DFT results

## Sc5AsTe5 [#12], (1 0 0) surface, 12.0 Å thick film
HSE06 results
density of states within about 0.2 eV of the Fermi level: 0.512 states/eV per atom

## PbSn3Te4 [#65]
PBEsol results
formation energy: -0.31 eV per atom

## BaZnS2O8 [P-3]
GW (G0W0 from r2SCAN) results
calculated widest gap near the Fermi level: 8.302 eV
calculated gap between filled and empty levels: 8.302 eV

## Ca2RhZn3 [#166]
r2SCAN results
lattice constant a: 5.390 Å
lattice constant c: 13.34 Å

## ZrI2Cl [Amm2]
HISS results
calculated gap between filled and empty levels: 1.308 eV

## RuNiAl12 [#38], neutral Al vacancy (next to 9 Al and 2 Ni), 28-atom supercell
PBEsol results
density of states within about 0.4 eV of the Fermi level: 0.334 states/eV per atom

## Ti2Pt2Pd [#127]
rMS-RPBEl results
remark: doubtful: it includes the strain energy of another functional's geometry
formation energy: -0.85 eV per atom

## Pd4AgO8 [#12]
r2SCAN+rVV10 results
density of states within about 0.4 eV of the Fermi level: 0.524 states/eV per atom